First-principles data

At the r²SCAN+U level, FeMoF₅ in C2/c, #15 shows a ΔEf of -2.62 eV per atom.
According to r²SCAN+U, V₂O₃F₃ in P1, #1 has a ΔEf of -2.66 eV per atom.
At the r²SCAN level, Fe6Zn2CN in C2/m shows a ΔEf of 0.01 eV per atom.
At the r²SCAN+rVV10 level, Sr₅Ca₅Sb₆ in Amm2, #38 shows a ΔEf of -1.19 eV per atom.
At the r²SCAN level, Ca₆Ga₂Bi in Immm, #71 shows a ΔEf of -0.53 eV per atom.
According to r²SCAN, LaNb₆Sn₆ in P6/mmm, #191 has a ΔEf of -0.36 eV per atom.
At the r²SCAN+U level, Li8Ti4O11 in P1 shows a ΔEf of -2.73 eV per atom.
According to r²SCAN, Ba2Ag2Al3 in C2/m has a ΔEf of -0.24 eV per atom.
According to r²SCAN, Ca6PtZn5 in Cmmm has a ΔEf of -0.34 eV per atom.
At the r²SCAN level, Hf6IrBi2 in P-62m shows a ΔEf of -0.43 eV per atom.
At the r²SCAN level, NpAm2O6 in P-3m1 shows a ΔEf of -3.32 eV per atom.
According to r²SCAN, Sc₂Rh₅Te in Pbam, #55 has a ΔEf of -0.82 eV per atom.
According to r²SCAN, Ir₆In₅B₂ in P6̄2m, #189 has a ΔEf of -0.27 eV per atom.
According to r²SCAN, RhTeS₂ in R3̄m, #166 has a ΔEf of -0.34 eV per atom.
At the r²SCAN level, FePd₂Zn in P4/mmm, #123 shows a ΔEf of -0.34 eV per atom.
At the r²SCAN level, Cs₂NaCmF₆ in Fm3̄m, #225 shows a ΔEf of -3.47 eV per atom.
According to r²SCAN, Y₂Au₃Zn₉ in Cmcm, #63 has a ΔEf of -0.42 eV per atom.
At the r²SCAN level, Mg₈RhIn₅ in I4̄, #82 shows a ΔEf of -0.13 eV per atom.
At the r²SCAN+rVV10 level, β-Al₂Te₃ shows a ΔEf of -0.53 eV per atom. In the lab, Al2Te3 (phase not stated) shows a formation enthalpy of -78 kcal/mol (298 K, combustion microbomb calorimetry).
At the r²SCAN+rVV10 level, RbTl₂LaCl₆ in R3, #146 shows a ΔEf of -2.04 eV per atom.
According to r²SCAN+rVV10, SrPuCl₆ in R3̄, #148 has a ΔEf of -2.40 eV per atom.
According to r²SCAN+rVV10, NaHgNpCl₆ in P312, #149 has a ΔEf of -1.76 eV per atom.
According to r²SCAN, SrPtGe₂Si in I4mm, #107 has a ΔEf of -0.66 eV per atom.
According to r²SCAN, La₂Au₂SnGe in P3m1, #156 has a ΔEf of -0.94 eV per atom.
At the r²SCAN level, SmNi2As2 in I4/mmm shows a ΔEf of -0.86 eV per atom.
According to r²SCAN, ScTa(PO₄)₂(SO₄) in Cc, #9 has a ΔEf of -2.57 eV per atom.
According to r²SCAN+U+rVV10, Cs3MnBr5 in I4/mcm has a ΔEf of -1.81 eV per atom.
At the r²SCAN level, Y₂PdZn₅ in Cmcm, #63 shows a ΔEf of -0.48 eV per atom.
At the r²SCAN level, Ra2SrF6 in Immm shows a ΔEf of -4.11 eV per atom.
According to r²SCAN, YbNiGe2 in Immm has a ΔEf of -0.64 eV per atom.
According to r²SCAN, Rh3Zn2Si2 in R-3m has a ΔEf of -0.61 eV per atom.
According to r²SCAN, La₂YMg₆ in P6/mmm, #191 has a ΔEf of -0.10 eV per atom.